Calculated properties

Si(110)/NiSi2(110) heterointerface with Sb atoms occupying Si sites, 1.59 × 10¹⁴ atoms per square centimeter by r²SCAN (remark: a nearly equal site gives another shift; an idealized interface; this method failed its lab check) -> n-type Schottky barrier height 0.21 eV, Φ_Bp 0.57 eV
Mg2La on N-terminated diamond(110) by r²SCAN with HSE06 band edges (remark: this method failed its lab check) -> electron injection barrier 2.33 eV, hole injection barrier 2.96 eV
ScAl3 on CdZnTe2(110) by r²SCAN -> interfacial energy 0.80 J m⁻²
bismuth tantalate (010) with a SrMg2Bi2(0001) overlayer by r²SCAN+rVV10 -> work of interfacial separation 1.75 J m⁻², shortest film–substrate distance 1.94 Å, interface dipole potential step ΔV 0.99 eV
Al(001) on Ga2O3(010) (β-gallia structure) by r²SCAN+rVV10 -> equilibrium interfacial distance d_0 1.35 Å
thulium on aluminum phosphide (110) by r²SCAN -> interfacial energy -1.20 J m⁻²
largely disordered BeIr on an a-Al2O3 substrate, with 2 O/nm² at the interface by r²SCAN (remark: a learned potential made the glass; this method failed its lab check) -> effective metal work function 4.538 eV
Pnma MoGe2(001) on I-42d AgGaTe2(101) by r²SCAN+rVV10 -> shortest film–substrate distance 2.53 Å, interface dipole potential step ΔV -0.48 eV
magnesium germanium nitride (100) with a nickel germanide (011) overlayer by r²SCAN+rVV10 (remark: this method failed a lab check: work of separation) -> work of interfacial separation 2.31 J m⁻²
palladium silicide on gallium phosphide (110) by r²SCAN with HSE06 band edges (remark: this method failed a lab check: a barrier's change between two contacts on one III–V crystal; this method failed a lab check: a barrier's change between two nitrides or other such compounds on Si or Ge) -> electron injection barrier 1.29 eV, hole injection barrier 0.94 eV
CoSe (2L) by r²SCAN+rVV10 (remark: this method failed a lab check: work of separation) -> interlayer separation energy 0.415 J m⁻²
Fm-3m Cu(111) on C2/m Y2Si2O7(110) by r²SCAN+rVV10 with HSE06 band edges (remark: this method failed a lab check: a barrier's change between two metals on one substrate) -> electron injection barrier 2.47 eV, hole injection barrier 4.14 eV
Pnnm RuAs2(010) on I41/amd CaCrO4(110) by r²SCAN+rVV10 with HSE06 band edges -> ΔE_v (RuAs2 relative to CaCrO4) 2.64 eV, ΔE_c (RuAs2 relative to CaCrO4) 0.08 eV
Im-3m Cr(100) on P4/mmm MnPt(001) by r²SCAN+rVV10 -> work of interfacial separation 4.80 J m⁻², shortest film–substrate distance 2.70 Å, work function of Cr minus that of MnPt -1.35 eV
InGa3N4(010) [wurtzite (11-20)] with a copper germanium telluride (010) overlayer by r²SCAN+rVV10 -> shortest film–substrate distance 1.92 Å, interface dipole potential step ΔV 0.12 eV
1L hafnium disulfide contacted by rhenium(0001) by r²SCAN+rVV10 with HSE06 band edges (remark: this method failed a lab check: a barrier's change between two contacts, against spectra) -> electron injection barrier 0.286 eV, hole injection barrier 1.767 eV